DFT results

NbW2MoCo8 (P3m1); rev-vdW-DF2; N(E) within ~0.4 eV of EF 1.517 states/eV per atom
LaRhSiN (P4/nmm); r²SCAN+D3(BJ)-ATM; N(E) within ~0.4 eV of EF 0.332 states/eV per atom
TaMoS3Se (#160), point defect Te_Se, 1 out of 4; r²SCAN+D3(BJ); N(E) within ~0.4 eV of EF 0.365 states/eV per atom
Ta5WMo6 (#71), neutral point defect O_i, simulation box of 24 atoms; r2SCAN; N(E) within ~0.4 eV of EF 0.516 states/eV per atom
InAlS2 (#12); PBEsol; N(E) within ~0.4 eV of EF 0.068 states/eV per atom
HfZrGa2 (C2); PBEsol; N(E) within ~0.4 eV of EF 0.585 states/eV per atom
Sc3MnAl3Si2 (#157), point defect Sn_Si, 1 out of 6; HSE06 (remark: not the ground state); N(E) within ~0.4 eV of EF 0.404 states/eV per atom; degree of spin polarisation around EF -15.04 %; net μ_spin per cell 9.079 μ_B; largest local magnetic moment (spin contribution) 3.620 μ_B
Mn5B2Ga (#140); r2SCAN; N(E) within ~0.4 eV of EF 0.482 states/eV per atom; degree of spin polarisation around EF 0.15 %; largest local magnetic moment (spin contribution) 2.879 μ_B
Zr4CN3 (#123), point defect B_C, 1 out of 4; PBEsol; N(E) within ~0.4 eV of EF 0.294 states/eV per atom
YRuIn5 (#123), neutral point defect Vac_Ru, simulation box of 28 atoms; PBEsol; N(E) within ~0.4 eV of EF 0.387 states/eV per atom
TaMoS2Te2 (#6), neutral point defect H_i, simulation box of 24 atoms; OFR2 (remark: doubtful: the average over energy may be far from the value at the Fermi level itself, and can even change the other way); N(E) within ~0.4 eV of EF 0.491 states/eV per atom
CaPtAl (#62); r²SCAN+D3(BJ)-ATM+SOC; N(E) within ~0.4 eV of EF 0.476 states/eV per atom